Simulation summary

ordered Ga0.125Al0.875N in Cm, #8, Ge_Ga center, ordered alloy by DD-RSH-CAM (remark: this charge state isn't settled) => distance from the Ge atom to its nearest neighbour, N (charge +1) 1.86 Å, displacement of the Ge atom from the lattice site (charge +1) 0.00 Å, distance from the Ge atom to its nearest neighbour, N (charge -1) 1.98 Å, displacement of the Ge atom from the lattice site (charge -1) 0.01 Å